First-principles data

InAl2N3 (Cm), neutral Al vacancy (site 2 of 4), 36-atom cell, from the pure elements by revTPSS (remark: doubtful: it includes the strain energy of another functional's geometry) => ΔE_f 9.1 eV
WMoS4 (R3m), neutral W vacancy, 24-atom cell, from the pure elements by PET-OMat-S+D3(BJ) (machine-learned potential) => ΔE_f 6.3 eV
Ti4CN3 (P-3m1), neutral carbon vacancy, 32-atom cell, from the pure elements by PET-OMat-S (machine-learned potential) => ΔE_f 1.9 eV
ordered Hf0.25Zr0.75O2 (P-42m), neutral copper at an interstitial site, 24-atom cell, from the pure elements by r2SCAN (remark: doubtful: it includes the strain energy of another functional's geometry) => ΔE_f 6.1 eV
SrCu2Sb2 (P4/nmm), neutral antimony vacancy (5-fold site), 30-atom cell, from the pure elements by optB88-vdW (remark: doubtful: it includes the strain energy of another functional's geometry) => ΔE_f 1.6 eV
post-perovskite CaIrO3, neutral oxygen vacancy (5-fold site), 30-atom cell, from the pure elements by r2SCAN (remark: doubtful: it includes the strain energy of another functional's geometry) => ΔE_f 3.5 eV
AsSbSTe2, neutral antisite antimony on the tellurium sublattice (3-fold site) in a sheet, under +1.6% of biaxial strain in its plane, 35-atom cell, from the pure elements by PBE => ΔE_f 0.4 eV
TaTi3Si4 (Pmmm), neutral titanium vacancy (site 3 of 3), 32-atom cell, from the pure elements by MACE-MPA-0 (machine-learned potential) => ΔE_f 1.7 eV
NaTiWO4, neutral sodium vacancy in a sheet, 28-atom cell, from the pure elements by r2SCAN => ΔE_f 0.3 eV
AgCuIn4 (I422), neutral copper vacancy, 24-atom cell, from the pure elements by LDA (remark: doubtful: it includes the strain energy of another functional's geometry) => ΔE_f 0.4 eV
MgRuSn4 (I4/mcm), neutral interstitial magnesium, 24-atom cell, from the pure elements by SevenNet-l3i5 (machine-learned potential) => ΔE_f 1.3 eV
CuCrS2 (R3m), neutral chromium vacancy, under +3% of biaxial strain in the (0001) plane, 28-atom cell, from the pure elements by LDA => ΔE_f 1.7 eV
ordered Nb3Al0.5Ga0.5 (Pm-3), neutral antisite aluminum on the gallium sublattice, 32-atom cell, from the pure elements by AM05 (remark: doubtful: it includes the strain energy of another functional's geometry) => ΔE_f 0.1 eV
PdSeS (P2_1/c), neutral palladium vacancy (site 1 of 2), 24-atom cell, from the pure elements by rVV10 => ΔE_f 1.4 eV
ordered LiTa0.5Nb0.5O3 (R3), neutral interstitial lithium, 40-atom cell, from the pure elements by rVV10 (remark: doubtful: it includes the strain energy of another functional's geometry) => ΔE_f -0.7 eV
SiGe (Pmma), neutral Si-on-Ge antisite, under -1.2% of biaxial strain in the (100) plane ({110} on the underlying cubic axes), 32-atom cell, Si-rich by revTPSS (remark: doubtful: it includes the strain energy of another functional's geometry) => ΔE_f 0.0 eV